DFT results

crystal, case, method, F adsorption energy (RPA) [eV]
B19 WIr, "(1 0 0) slab, sites: 1", "RPA, on RPBE's structures", -0.75